Within HSE06 on r²SCAN geometries, a Ga atom (with a share of the trapped electrons; neighbours O at 1.91, 1.98 and 1.98 Å; nearest metal Ga at 2.54 Å; 1.79 Å from the defect) at an O vacancy holding one H (charge -1; as H on metal; the missing O was bonded to 1 In and 2 Ga; nearest metals Ga at 1.7 Å, Ga at 1.8 Å, In at 2.4 Å, Zn at 2.8 Å and Zn at 3.2 Å) in amorphous InGaZnO4 (a-InGaZnO4) (remark: such values missed their lab check; a learned potential made the glass; metals trap two of the electrons, and in HSE06 such forms are almost never as stable as charge +1) is found to have a nuclear quadrupole coupling constant C_Q of ⁷¹Ga of -28.7 MHz and an EFG asymmetry parameter η of 0.38.
the reaction Ir(EtCp)(cod)* → Ir(cod)* + (EtCp)* on Ir(211) precovered with 7.7 NH per nm² (1.82 nm² cell, cod: 1,5-cyclooctadiene) was studied in RPBE//rev-vdW-DF2 (remark: the saddle has no imaginary mode on a rigid slab; the clean surface was searched harder than the layer; DFT didn't follow the whole path; it binds differently on the clean surface), where its transition-state energy relative to that on the clean surface, both referenced to the gas phase equals 2.90 eV.
The N_i–Nb_Hf pair in monoclinic hafnium oxide (P2_1/c) (charge +1, spin 1/2, about C1 symmetry, nucleus: O with 4 Hf at 2.13 to 2.29 Å, 2.79 Å from the atom with the most spin) was studied in PBEsol on HSE06 geometries (remark: this charge is never the stable one), where its isotropic hyperfine parameter a for ¹⁷O equals -5.38 MHz, its A_dip(¹⁷O) (A∥ = A_iso + 2A_dip) equals -2.41 MHz, its ¹⁷O quadrupole coupling constant equals -0.77 MHz and its N↑ − N↓ in the atom's Voronoi cell equals 0.015 electrons.
Within PBEsol on HSE06 geometries, the Cr_Ge defect in argutite (germanium dioxide) (charge 0, spin 1, about D2h symmetry, nucleus: Ge with 6 O at 1.88 to 1.92 Å, 3.43 Å from the atom with the most spin, mean of 4 alike) is found to have a ⁷³Ge quadrupolar coupling constant of 15.0 MHz and a N↑ − N↓ in the atom's Voronoi cell of 0.003 electrons.